Within r²SCAN+rVV10 on rescaled rev-vdW-DF2 geometries, outward P diffusion at Nb(110) (θ = 1.6 P atoms nm⁻², segregation from the preferred site 2.15–4.3 Å deep to the preferred surface site) (remark: not checked against measurements) is found to have an E_a (overall, without ZPE) of 1.53 eV.

The etch step (*N)2(*NH)SiF + HF(g) + NH3(g) → (*N)2SiF2 + *NH2 + NH3(g) (HF breaking the Si-N back bond (to *NH), with NH3 as the proton's relay) on amorphous Si3N4 with 4.3 NH2 and 4.3 NH per nm² (at the Si that starts bonded to F at 1.61, N at 1.70, N at 1.78 and N at 1.82 Å, whose 1.70 Å bond breaks, 1.16 nm² cell) was studied in rev-vdW-DF2//r²SCAN+rVV10 (remark: r2SCAN+rVV10 missed its lab check on barriers; a barrierless path may exist; a higher saddle may lie on the way; its edge-sharing tetrahedra may be unusually reactive; one patch of a glass that a learned potential made; one site of one small amorphous model; other bonds change too; the saddle covers only a later part of the step; the saddle may be that of another motion; the surface is metastable, as it has a lower form), where its barrier height above the first point on the reaction path equals 4.06 eV, its transition-state energy relative to the separated reactants equals 1.14 eV and its overall activation barrier including desorption (largest uphill energy difference from any state to a later one) equals 4.11 eV.